[HSE06] FrCrSe2 (francium chromium selenide), (11-20) slab, approximately 8 Å thick, indexed in the ordered unit cell, with Na on the outermost Fr sites: E_vac − E_CBM = 3.55 eV
[HSE06] PoGa2Se4 [I4/m]: calculated band gap = 2.21 eV
[r2SCAN] EuRu2As2 (europium ruthenium arsenide) [I4/mmm], (101) surface, thickness t = 7.7 Å (remark: doubtful: it includes the strain energy of another functional's geometry): surface formation energy = 1.44 J m⁻²
[PBEsol] MnBiS2Cl [Pnma], neutral vacancy on the Cl sublattice (V_{Cl}), 40-site supercell (remark: not the ground state; doubtful): net spin magnetisation per cell = 39 μB